Computed values

Task: estimate the r2SCAN+D3(BJ) result for Au2Se2BrCl (P1).
Answer: highest zone-centre vibration of the computed cell 323.2 cm⁻¹ and energy of mixing from AuSeCl and AuSeBr in the P-1 structure 0.276 meV/atom

Q: What does DFT (PBEsol) give for K2PbI4 (C2/m)?
A: The highest zone-centre vibration of the computed cell is 115.1 cm⁻¹.